Calculated properties

| Formula | Functional | Remark | Energy barrier for adatom hops across the upper terrace [eV] | Step-edge diffusion barrier (hopping along the step's foot) [eV] | Step-descent barrier by hopping, from the upper step edge [eV] | Additional step-edge barrier for hopping down, taken as descent saddle energy minus terrace saddle energy [eV] | Exchange barrier for interlayer transport down the step, measured from the upper-edge site [eV] | ES barrier for descent by exchange, E$_{saddle}$(step) − E$_{saddle}$(terrace) [eV] |
|---|---|---|---|---|---|---|---|---|
| individual Ta adatom at the Os(0001) B-step with triangular microfacets | GGA-PBEsol | the same calculation in r2SCAN+rVV10 missed its lab check on barriers | 0.628 | 0.899 | 1.166 | 0.708 | 1.159 | 0.701 |